First-principles data

Formula; Space group; System; Functional; Remark; E_surf [J m⁻²]
Nb3WMo2; Imma; (001) surface, 6.8 Å film; r²SCAN; -; 2.9
CaNbO₃ (001) surface; Pnma; 10.9 Å film; MACE-MPA-0 (machine-learned potential); -; 1.0
ScAgSn; P63mc; (10-10) surface, 7.9 Å film; HSE; doubtful: it includes the strain energy of another functional's geometry; 1.3
HfCoSi; Pnma; (001) surface, 10.5 Å film; HSE; doubtful: it includes the strain energy of another functional's geometry; 2.9
Ag₂Pt₇ (0001) surface; P-31m; 20.7 Å film; rev-vdW-DF2; doubtful: it includes the strain energy of another functional's geometry; 1.7
Rh4CoNi5; C2/m; (100) surface, 12.8 Å film; HSE; doubtful: it includes the strain energy of another functional's geometry; 1.8
V2Pd3; Cmcm; (100) surface, 13.5 Å film; MEAM (force field); -; 2.1
PbCd2Se3; C2/c; (010) surface, 6.2 Å film; GGA-PBEsol; -; 0.6
Br₂ClInSr (010) surface; P2₁/m; 14.1 Å film; HSE12+SOC; doubtful: it includes the strain energy of another functional's geometry; 0.2
Ga₃Ti₂ (110) surface; P4/m; 13.2 Å film; HSE; doubtful: it includes the strain energy of another functional's geometry; 2.2
AuNiPd₂ (110) surface; P4/mmm; 7.9 Å film; EAM (force field); -; 1.5
Al₆AuPd₅ (001) surface; P2/m; 6.5 Å film; HSEsol; doubtful: it includes the strain energy of another functional's geometry; 1.5
ordered Ga₀.₆Al₀.₄P₀.₂As₀.₈ (010) surface; Cm; 8.0 Å film; HSE; -; 0.8
HfTaN2; P-3m1; (10-10) surface, 5.2 Å film; HSE12s; doubtful: it includes the strain energy of another functional's geometry; 1.7
Cs₄O₄Ru (001) surface; I4/m; 5.9 Å film; PBEsol+SOC; "not the ground state; doubtful: it includes the strain energy of another functional's geometry"; 0.1
K₂OsBr₆ (potassium hexabromoosmate); C2/m; (001) facet, 17.8 Å film; vdW-DF-C09; doubtful: it includes the strain energy of another functional's geometry; 0.2
AuBaO₂ (11-20) surface; P6₃/mmc; 4.2 Å film; GGA-PBEsol; -; 0.4
Cu₃Pt₃Ti₂ (10-10) surface; R32; 6.1 Å film; HSE12s; doubtful: it includes the strain energy of another functional's geometry; 1.9
CuMoTi (100) surface; P4/nmm; 4.7 Å film; EAM (force field); -; 2.0
Cl₂Cs (100) surface; I4/mmm; 9.4 Å film; HSE12s; doubtful: it includes the strain energy of another functional's geometry; 0.2
AlCuNi₂ (100) surface; I-4m2; 3.6 Å film; GGA-PBEsol; -; 2.2
AuTe₄Y₅ (001) surface; I4/m; 6.1 Å film; HSE; doubtful: it includes the strain energy of another functional's geometry; 0.5
Au₃Co₂Hf₃ (10-10) surface; P-62m; 12.0 Å film; PET-OMat-S (machine-learned potential); -; 2.1
Pb₂S₃Sn (001) surface; Immm; 18.6 Å film; r²SCAN; -; 0.4
AlSr (11-20) surface; R-3m; 4.5 Å film; DFT-LDA; doubtful: it includes the strain energy of another functional's geometry; 0.7
InGaZnO₄ (IGZO); R3m; (11-20) facet, 6.6 Å film; r²SCAN; -; 1.2
Pt₂RhSn₄ (10-11) surface; R-3m; 7.2 Å film; r²SCAN; -; 0.9
Au₂SnSr₃ (101) surface; P4/mmm; 14.4 Å film; SOGGA; doubtful: it includes the strain energy of another functional's geometry; 0.8
AgW₃ (010) surface; Immm; 6.6 Å film; PET-OMat-S (machine-learned potential); -; 2.4
AsKRb₂ (0001) surface; P6₃/mmc; 10.7 Å film; r²SCAN+SOC; doubtful: it includes the strain energy of another functional's geometry; 0.2
CoPd₃ (110) surface; P4/mmm; 7.6 Å film; HSE12s; doubtful: it includes the strain energy of another functional's geometry; 1.5
Al₃CrLa₂ (10-10) surface; P6₃/mmc; 9.9 Å film; HSE; doubtful: it includes the strain energy of another functional's geometry; 1.0